With PET-OMat-S (machine-learned potential), we obtain for RbNaBr2 in R-3m a mean atomic volume of 35 A^3/atom.
Calculations on monoclinic AuVO$_3$ in Cm with AK13 yield an average high-frequency dielectric constant of 5.570 and a long-wavelength index of refraction (isotropic average) of 2.360.